{"compound": "trigonal barium hafnium sulfide (BaHfS3)", "space_group": "P3m1", "method": "DFT (PBEsol)", "volume [Å³/atom]": 24}
{"compound": "hexagonal ScNbN2I2", "space_group": "P-6m2", "method": "rSCAN", "remark": "doubtful: the average over energy may be far from the value at the Fermi level itself, and can even change the other way", "density of states within about 0.2 eV of the Fermi level [states/eV per atom]": 0.695}
{"compound": "orthorhombic NbVN2", "space_group": "Pmm2", "method": "rev-vdW-DF2", "density of states within about 0.4 eV of the Fermi level [states/eV per atom]": 0.173}
{"compound": "orthorhombic La2Sc2InGa2N7", "space_group": "Imm2", "method": "DFT (r2SCAN)", "volume [Å³/atom]": 13}
{"compound": "vanadium disulfide (VS2)", "system": "2D form, biaxial in-plane strain ε = +2.4%", "method": "DFT (PBEsol)", "remark": "doubtful: the cells may be in different spin or electronic states, so their differences needn't come from the stated change", "density of states within about 0.2 eV of the Fermi level [states/eV per atom]": 0.630, "energy relative to the unstrained cell [meV/atom]": 8.537, "mean in-plane stress, positive in tension [N/m]": 2.345}
{"compound": "trigonal Pb2Si6CGe7", "space_group": "P3m1", "method": "DFT (PBE)", "density of states within about 0.4 eV of the Fermi level [states/eV per atom]": 0.207}
{"compound": "rhombohedral ZnAl7", "space_group": "R-3m", "method": "PET-MAD-S 1.6 (machine-learned potential)", "elastic constant C44 [GPa]": 30.88}
{"compound": "tetragonal PbMn2GeO6", "space_group": "P4mm", "method": "DFT (LDA)", "net magnetic moment [μB/atom]": 0.6}